Simulation summary

thermal ALD of CoSi2 on Si-terminated CoSi2(111) from Co(CO)3(NO), then SiH2Cl2, doses: 10 Pa for 2 s then 100 Pa for 10 s, with 5 s purges by a mean-field microkinetic model on rev-vdW-DF2 (worse than guessing on published processes) (remark: this model missed its lab check; the model has no sink for the precursor's carbon, so any that stays limits growth; some by-products' volatility is assumed; saturation is unsure, as dense layers rebuild the surface; no growth of CoSi2, with solid SiO2 favoured; that may be false, as this functional puts deposition too far uphill; not yet steady) → net Co growth per cycle at 300 °C 0.030 atoms/nm², net Si growth per cycle at 300 °C 0.061 atoms/nm², net Co growth per cycle at 400 °C 0.031 atoms/nm², net Si growth per cycle at 400 °C 0.062 atoms/nm²